Calculated properties

* non-crystalline In-Ga oxide of metal composition In:Ga = 1:2, O atom (bonded to 1 In and 2 Ga; 2.58 Å from the defect) at an O vacancy (charge +2; the missing O was bonded to 2 Ga; nearest metals Ga at 2.2 Å, Ga at 2.7 Å, Ga at 2.9 Å, In at 3.4 Å and In at 3.5 Å): r²SCAN (remark: not checked against measurements; a learned potential made the glass; without the cell's charged background, about 0.2 eV higher per unit of positive charge; with the core hole its sign may differ) ΔEB(O 1s, initial state) with respect to the pristine-film O average 0.33 eV, initial-state O 1s core-level binding energy shift relative to the same atom in the defect-free structure 0.27 eV
* clean AlAs (110) facet, neutral Te atom on As's site, A = 1.36 nm² per surface cell: RPBE//r²SCAN+rVV10 (remark: r2SCAN+rVV10 missed its lab check) E(top layer) − E(layer 6) -0.95 eV, segregation energy from the 6th to the 2nd atomic layer, negative if favorable -0.38 eV, segregation energy from the sixth atomic layer to the third atomic layer, negative if favourable -0.42 eV, layer-6-to-layer-4 segregation energy, negative values favour segregation -0.25 eV
* non-crystalline Ga-Zn oxide of metal composition Ga:Zn = 2:1, Ga atom (neighbours O at 1.83, 1.84, 1.91, 1.92 and 2.32 Å; nearest metal Zn at 3.08 Å; 4.8 Å from the defect) at an O vacancy holding one H (charge 0; as H on metal; the missing O was bonded to 2 Ga and 2 Zn; nearest metals Zn at 1.9 Å, Ga at 2.0 Å, Zn at 2.4 Å, Ga at 2.4 Å and Zn at 3.4 Å): HSE06 on r²SCAN geometries (remark: a learned potential made the glass; it may ionize in a larger cell; this form is never the stable one in HSE06) local s spin magnetization inside the PAW sphere 0.006 electrons, p-electron spin moment of the atom within its PAW sphere 0.005 electrons, d contribution to the atomic spin moment inside the PAW sphere 0.001 electrons
* the reaction CHNH2* → CNH2* + H* on Mo/Si-terminated tetragonal MoSi2(110): rev-vdW-DF2 (remark: not checked against measurements) reaction energy with each species adsorbed separately -0.29 eV